Computed values

[HSEsol] CoRh₃Si₈ (Pm3̄m) (remark: doubtful: it includes the strain energy of another functional's geometry): energy relative to the composition-weighted average of CoSi₂ and RhSi₂ in their Fm3̄m forms = -7.135 meV per atom